Calculated properties

1. a-HfO2 (6.7 OH/nm²), HfCl4 adsorbed on a full inhibitor layer of phenylphosphonic acid (bound by PhPO3H2 + OH* → PC6H5O3* + H* + H2O; 3.3 per nm²), 10 Pa gas pressure, 1.19 nm² cell: transition-state theory on ωB97M-V//r²SCAN+rVV10 (remark: not checked against measurements; it binds more strongly between the inhibitors; one patch of a glass that a learned potential made; rates may be too high at low temperature; with estimated vibrations) log10 of the equilibrium fractional coverage by the intact molecule, ignoring reactions (250 °C) -1.2